Calculated properties

compound & space group & system & theory & largest spin moment on one atom [μB] & expt. \\
\hline
MnBr2 (manganese bromide) & C2/m & cell parameters taken from MnCl2 & PBE & 4.241 & unstrained MnBr2 (CdI2 type, P-3m1): ordered moment = 5 μB (for Mn) \\
SnMnLa2O6 & C2/m & uniaxially strained by +2% along [100] & vdW-DF-cx+U & 4.557 & - \\